DFT results

At the PBEsol level, trigonal As2O6Ra (P-31m) (+2.4% uniaxial strain along [1-100], other dimensions held) shows a strain energy per atom of 5.402 meV per atom and a longitudinal stress in uniaxial tension (+) or compression (−) of 5.453 GPa. According to LDA, tetragonal BCo (I41/amd) has a density of states N(E) averaged over approximately EF ± 0.2 eV of 0.730 states/eV per atom. At the LDA level, orthorhombic CTe2 (Pbcn) shows a calculated band gap of 1.07 eV. At the LDA level, cubic GaMn3 (Fm-3m) shows an orbital moment m_orb of the most strongly magnetic element of 0.027 μB. At the Stillinger-Weber (force field) level, CdHgZn3Se5 (Imm2) (+2% biaxial strain in the (001) plane) shows a strain energy per atom of 5.886 meV per atom and an average in-plane stress (σxx + σyy)/2 (tensile > 0) of 1.872 GPa. At the PBEsol level, tetragonal CuFe2MoPt4 (P4/mmm) shows a density of states N(E) averaged over approximately EF ± 0.2 eV of 0.649 states/eV per atom, a spin polarization near the Fermi level of -13.48 % and a largest local spin magnetic moment μ_spin of 2.938 μB. At the mBJ level, rhombohedral Ge3H3LuO6 (R3m) shows an electron effective mass m* of 1.00 m₀. According to PBEsol, tetragonal Ca4SnTe5 (I4/mmm) (at 3 GPa) has a harmonic mean of the directional hole effective masses of 0.077 m₀. According to SOGGA, rhombohedral BaF6Ir (R-3m) has a total magnetic moment per atom of 0.12 μ_B/atom. According to HSE06, FeSi-type GeRu (+0.75% uniaxial strain along [001]) (remark: doubtful) has a photon energy at which the absorption coefficient reaches 10 μm⁻¹ of 0.655 eV, a reflectance at 589 nm of 50.09 %, a 589 nm refractive index of 4.813, a k at 589 nm of 2.188, a 193 nm refractive index of 2.709 and a k at 193 nm of 2.695. According to PBEsol, tetragonal Cd6LaSc (P4/mmm) (+1.6% biaxial strain in the (001) plane) has an atomic volume of 22.4 Å^3/atom. At the rVV10 level, trigonal S8Sn2TiV (P-3m1) (-3.6% biaxial strain in the (0001) plane) shows an atomic volume of 20.3 Å^3/atom. At the PET-OMat-S (machine-learned potential) level, Ag2Al5 (C2/m) shows a VRH shear modulus G of 27.27 GPa, a Hill Young's modulus EH of 73.41 GPa, a Poisson's ratio νH in the Hill approximation of 0.346, a longitudinal wave velocity of the polycrystalline aggregate of 4.827 km s⁻¹, a polycrystalline transverse sound velocity of 2.342 km s⁻¹ and a Debye temperature from elastic constants of 306.4 K. At the SCAN level, TaTi2 (Fd-3m) (remark: doubtful: it includes the strain energy of another functional's geometry) shows a ΔEf of 0.21 eV per atom. At the PET-OMat-S+D3(BJ) (machine-learned potential) level, triclinic MoSSe3Te2W2 (P1) (Cm order with 17% unlike pairs) shows a relative energy taking the Cm atomic ordering with 42% unlike-species pairs as zero of -5.869 meV per atom. According to GW (G0W0 from HSE06), Al2PAs (Pmn21) (-2.4% uniaxial strain along [010]) has a calculated lowest direct band-gap energy E_dir of 2.324 eV.